DFT results

Formula	Symmetry	Case	Method	Remark	Result
amorphous InGaZnO_x (In/Ga/Zn molar ratio 4/2/3)	-	Ga atom (with a share of the trapped electrons; neighbours O at 1.88, 1.93 and 1.94 Å; nearest metal Zn at 2.46 Å; 3.49 Å from the defect) at interstitial H (charge -1; as a hydroxyl; nearest metals In at 2.3 Å, In at 2.5 Å, Zn at 2.5 Å, In at 2.6 Å and In at 2.8 Å)	r2SCAN ΔSCF	not checked against measurements; a learned potential made the glass; metals trap two of the electrons, and in HSE06 such forms are almost never as stable as charge +1; without the cell's charged background, about 0.2 eV higher per unit of positive charge	gallium 2p core-level binding energy minus its mean value in the film without defects -0.45 eV
amorphous Ga-Zn oxide (Ga:Zn = 1:1)	-	Ga atom (neighbours O at 1.83, 1.84, 1.84 and 1.92 Å; nearest metal Zn at 2.74 Å), defect-free, quenched sample 2	r2SCAN ΔSCF	not checked against measurements; a learned potential made the glass	gallium 2p core-level binding energy minus its mean value in the film without defects 0.05 eV
amorphous InGaZnO_x (In/Ga/Zn molar ratio 1/3/6)	-	Ga atom (with a share of the trapped electrons; neighbours O at 1.83, 1.83 and 1.93 Å; nearest metal Zn at 2.64 Å; 1.58 Å from the defect) at an O vacancy (charge 0; the missing O was bonded to 1 Ga and 3 Zn; nearest metals Ga at 1.6 Å, Zn at 1.6 Å, Zn at 1.9 Å, Zn at 2.5 Å and Zn at 3.3 Å)	HSE06 ΔSCF on r2SCAN geometries	not checked against measurements; a learned potential made the glass	gallium 2p core-level binding energy minus its mean value in the film without defects -0.38 eV
indium gallium zinc oxide (InGaZnO$_{4}$)	P2/m	defect pair of an oxygen vacancy and hydrogen in an interstitial position, Ga and Zn ordered in rows, charge +1, on the O site with 2 Ga at 1.88 to 2.15 Å and 2 Zn at 1.97 Å, atom: Ga with 1 H at 1.77 Å and 4 O at 1.89 to 2.09 Å, 1.8 Å from the defect	HSE06 ΔSCF on r2SCAN geometries	such values missed their lab check, which had only other elements	Ga 2p core-level binding energy shift from the defect-free crystal 0.63 eV
amorphous InGaZnO_x (In/Ga/Zn molar ratio 1/3/2)	-	metal with a share of the trapped electrons at interstitial H (charge -1; with two electrons trapped on metals)	r2SCAN ΔSCF	not checked against measurements; a learned potential made the glass; without the cell's charged background, about 0.2 eV higher per unit of positive charge; some sites include a lasting rearrangement of the glass; most sites are probably less stable than at charge +1	average Ga 2p binding energy shift for 15 sites occupied by Ga, with respect to the Ga average in the defect-free film -0.47 eV; lower end of the range of Ga 2p binding-energy shifts ΔE$_{b}$ at 15 Ga sites (zero at the Ga mean of the film without defects) -0.96 eV; ΔBE(Ga 2p) relative to the Ga mean in the defect-free film (max of 15 Ga sites) 0.05 eV; average Zn 2p binding energy shift for 4 sites occupied by Zn, with respect to the Zn average in the defect-free film 0.00 eV; lower end of the range of Zn 2p binding-energy shifts ΔE$_{b}$ at 4 Zn sites (zero at the Zn mean of the film without defects) -0.39 eV; ΔBE(Zn 2p) relative to the Zn mean in the defect-free film (max of 4 Zn sites) 0.17 eV
amorphous InGaZnO_x (In/Ga/Zn molar ratio 10/1/1)	-	Ga atom (with a share of the trapped electrons; neighbours O at 1.84, 1.88 and 1.91 Å; nearest metal In at 2.86 Å; 1.61 Å from the defect) at an O vacancy holding one H (charge -1; as H on metal; the missing O was bonded to 3 In; nearest metals Ga at 1.6 Å, In at 2.1 Å, In at 2.1 Å, In at 2.2 Å and In at 3.9 Å)	LAK ΔSCF on r2SCAN geometries	not checked against measurements; a learned potential made the glass; it may ionize in a larger cell; metals trap two of the electrons, and in HSE06 such forms are almost never as stable as charge +1; without the cell's charged background, about 0.2 eV higher per unit of positive charge	gallium 2p core-level binding energy minus its mean value in the film without defects -0.40 eV
amorphous InGaZnO_x (In/Ga/Zn molar ratio 1/2/1)	-	Ga atom (neighbours O at 1.85, 1.86 and 1.93 Å; H at 1.54 Å; nearest metal Ga at 2.86 Å; 1.54 Å from the defect) at interstitial H (charge -1; as H on metal; nearest metals Ga at 1.5 Å, Ga at 2.7 Å, In at 2.8 Å, Ga at 3.0 Å and Ga at 3.0 Å)	LAK ΔSCF on r2SCAN geometries	not checked against measurements; a learned potential made the glass; usually not the lowest form at this charge; includes a lasting rearrangement of the glass; without the cell's charged background, about 0.2 eV higher per unit of positive charge	gallium 2p core-level binding energy minus its mean value in the film without defects -0.61 eV
amorphous In-Ga oxide (In:Ga = 1:5)	-	Ga atom (neighbours O at 1.88, 1.90, 1.98 and 2.01 Å; H at 1.67 Å; nearest metal Ga at 2.95 Å; 1.67 Å from the defect) at an O vacancy holding one H (charge -1; as H on metal; the missing O was bonded to 1 In and 3 Ga; nearest metals Ga at 1.5 Å, Ga at 2.1 Å, Ga at 2.1 Å, In at 2.3 Å and In at 3.5 Å)	r2SCAN ΔSCF	not checked against measurements; a learned potential made the glass; metals trap two of the electrons, and in HSE06 such forms are almost never as stable as charge +1; without the cell's charged background, about 0.2 eV higher per unit of positive charge	gallium 2p core-level binding energy minus its mean value in the film without defects -0.38 eV
amorphous InGaZnO_x (In/Ga/Zn molar ratio 2/2/1)	-	Ga atom (neighbours O at 1.85, 1.87, 1.87 and 1.88 Å; nearest metal In at 3.17 Å; 3.57 Å from the defect) at interstitial H (charge +1; as a hydroxyl; nearest metals Ga at 2.3 Å, Ga at 2.3 Å, Zn at 2.4 Å, Zn at 2.5 Å and In at 2.6 Å)	LAK ΔSCF on r2SCAN geometries	not checked against measurements; a learned potential made the glass; includes a lasting rearrangement of the glass; without the cell's charged background, about 0.2 eV higher per unit of positive charge	gallium 2p core-level binding energy minus its mean value in the film without defects 0.45 eV
SiO$_{2}$ on polar GaN surfaces	-	Ga atom (bonded to 1 H at 1.88 Å and 4 N at 1.97 to 2.00 Å; bonded to the added H; 4.0 Å into the GaN from the interface at the N face (000-1) of GaN) at interstitial H (charge -1; 4.6 Å into the GaN from the interface at the N face (000-1) of GaN) in a stack	HSE06 ΔSCF	atoms' shifts narrowly missed their lab check; one small model of the interface	Ga 2p core-level shift (CLS) referenced to the same atom in the defect-free cell -0.66 eV
amorphous Ga-Zn oxide (Ga:Zn = 2:1)	-	Ga atom (with a share of the trapped electrons; neighbours O at 1.94, 1.97, 1.97 and 2.09 Å; nearest metal Ga at 2.41 Å; 2.52 Å from the defect) at interstitial H (charge -1; as a hydroxyl; nearest metals Ga at 2.5 Å, Ga at 2.5 Å, Zn at 2.9 Å, Ga at 3.0 Å and Ga at 3.2 Å)	HSE06 ΔSCF on r2SCAN geometries	not checked against measurements; a learned potential made the glass; metals trap two of the electrons, and in HSE06 such forms are almost never as stable as charge +1; includes a lasting rearrangement of the glass; without the cell's charged background, about 0.2 eV higher per unit of positive charge	gallium 2p core-level binding energy minus its mean value in the film without defects -0.46 eV
cubic gallium(III) arsenide	-	defect pair of an arsenic vacancy and hydrogen in an interstitial position, charge +2, atom: Ga with 3 As at 2.39 to 2.40 Å, 2.9 Å from the defect	r2SCAN ΔSCF	such values missed their lab check, which had only other elements; one k-point can split like atoms by about 0.3 eV	Ga 2p core-level binding energy shift from the defect-free crystal 0.99 eV; initial-state component of the gallium 2p XPS chemical shift, referenced to the defect-free host 1.02 eV; final-state contribution to the Ga 2p core-level shift relative to the perfect crystal -0.03 eV
amorphous Ga-Zn oxide (Ga:Zn = 5:1)	-	Ga atom (with a share of the trapped electrons; neighbours O at 1.90, 1.95 and 2.02 Å; nearest metal Ga at 2.48 Å; 2.84 Å from the defect) at interstitial H (charge -1; as a hydroxyl; nearest metals Ga at 2.5 Å, Ga at 2.6 Å, Ga at 2.6 Å, Ga at 2.7 Å and Ga at 2.8 Å)	r2SCAN ΔSCF	not checked against measurements; a learned potential made the glass; metals trap two of the electrons, and in HSE06 such forms are almost never as stable as charge +1; without the cell's charged background, about 0.2 eV higher per unit of positive charge	gallium 2p core-level binding energy minus its mean value in the film without defects -0.57 eV
amorphous InGaZnO_x (In/Ga/Zn molar ratio 3/1/2)	-	Ga atom (neighbours O at 1.81, 1.87, 1.87 and 1.91 Å; nearest metal Zn at 2.99 Å), defect-free, quenched sample 7	LAK ΔSCF on r2SCAN geometries	not checked against measurements; a learned potential made the glass	gallium 2p core-level binding energy minus its mean value in the film without defects 0.30 eV
amorphous In-Ga-Zn oxide (In:Ga:Zn = 1:4:1)	-	Ga atom (with a share of the trapped electrons; neighbours O at 1.85, 1.88 and 2.08 Å; nearest metal In at 2.65 Å; 3.49 Å from the defect) at interstitial H (charge -1; as a hydroxyl; nearest metals Ga at 2.4 Å, In at 2.4 Å, Ga at 2.6 Å, Ga at 2.7 Å and Ga at 3.3 Å)	LAK ΔSCF on r2SCAN geometries	not checked against measurements; a learned potential made the glass; metals trap two of the electrons, and in HSE06 such forms are almost never as stable as charge +1; includes a lasting rearrangement of the glass; without the cell's charged background, about 0.2 eV higher per unit of positive charge	gallium 2p core-level binding energy minus its mean value in the film without defects -0.75 eV
hexagonal gallium(III) nitride	-	defect pair of an arsenic atom occupying a nitrogen lattice site and a boron atom occupying a gallium lattice site, charge 0, atom: Ga with 3 N at 1.93 to 1.94 Å and 1 As at 2.28 Å, 2.3 Å from the defect	HSE06 ΔSCF on r2SCAN geometries	such values missed their lab check, which had only other elements	Ga 2p core-level binding energy shift from the defect-free crystal -0.21 eV
amorphous Ga$_{2}$O$_{3}$	-	Ga atom (neighbours O at 1.86, 1.87, 1.88 and 1.90 Å; nearest metal Ga at 2.89 Å; 2.11 Å from the defect) at an O vacancy (charge +2; the missing O was bonded to 3 Ga; nearest metals Ga at 1.9 Å, Ga at 2.0 Å, Ga at 2.1 Å, Ga at 2.7 Å and Ga at 2.9 Å)	r2SCAN ΔSCF	not checked against measurements; a learned potential made the glass; without the cell's charged background, about 0.2 eV higher per unit of positive charge	gallium 2p core-level binding energy minus its mean value in the film without defects 0.55 eV
a-Ga-Zn-O (cation ratio Ga:Zn = 1:5)	-	Ga atom (with a share of the trapped electrons; neighbours O at 1.90, 1.93 and 1.97 Å; nearest metal Zn at 2.41 Å; 2.93 Å from the defect) at an O vacancy holding one H (charge -1; as H on metal; the missing O was bonded to 1 Ga and 2 Zn; nearest metals Zn at 1.8 Å, Zn at 2.1 Å, Zn at 2.7 Å, Zn at 2.7 Å and Ga at 2.9 Å)	HSE06 ΔSCF on r2SCAN geometries	not checked against measurements; a learned potential made the glass; metals trap two of the electrons, and in HSE06 such forms are almost never as stable as charge +1; without the cell's charged background, about 0.2 eV higher per unit of positive charge	gallium 2p core-level binding energy minus its mean value in the film without defects -0.43 eV
amorphous InGaZnO_x (In/Ga/Zn molar ratio 2/1/1)	-	metal with a share of the trapped electrons at an O vacancy holding one H (charge -1; with two electrons trapped on metals)	HSE06 ΔSCF on r2SCAN geometries	not checked against measurements; a learned potential made the glass; without the cell's charged background, about 0.2 eV higher per unit of positive charge; some sites may ionize in a larger cell; some sites aren't minima in HSE06; some sites include a lasting rearrangement of the glass; most sites are probably less stable than at charge +1	average Ga 2p binding energy shift for 7 sites occupied by Ga, with respect to the Ga average in the defect-free film -0.57 eV; lower end of the range of Ga 2p binding-energy shifts ΔE$_{b}$ at 7 Ga sites (zero at the Ga mean of the film without defects) -1.17 eV; ΔBE(Ga 2p) relative to the Ga mean in the defect-free film (max of 7 Ga sites) 0.03 eV
Al$_{0.25}$Ga$_{0.75}$N(0001)–Al$_{2}$O$_{3}$ interface structure	-	Ga atom (bonded to 4 N at 1.95 to 1.96 Å; 6.0 Å into the Al0.25Ga0.75N from the interface at the Ga face (0001) of Al0.25Ga0.75N) in a stack	HSE06 ΔSCF	atoms' shifts narrowly missed their lab check; one small model of the interface; the glass has partly ordered	core-level shift (CLS) of Ga 2p from its mean binding energy at interior sites of the Al$_{0.25}$Ga$_{0.75}$N 0.01 eV